Simulation summary

Within r²SCAN, a W-for-In substitution in hexagonal GaInO3 (P6_3/mmc, No. 194) (1 in 8) is found to have a cell parameter a of 3.323 angstrom, a cell length c of 12.02 angstrom, a ⟨d⟩ from the doped site to its 6 NNs of 2.114 angstrom and a change in average atomic volume of -0.112 %. Within PBEsol, a film, in (100) orientation, of HfN4Sc5 (about 13 Å thick (on the ordered crystal's own axes)) is found to have a cell parameter a of 3.181 angstrom, a b of 6.398 angstrom, an average nearest-neighbor distance ⟨dNN⟩ of 2.185 angstrom and a thickness between the outermost atoms of 11.18 angstrom.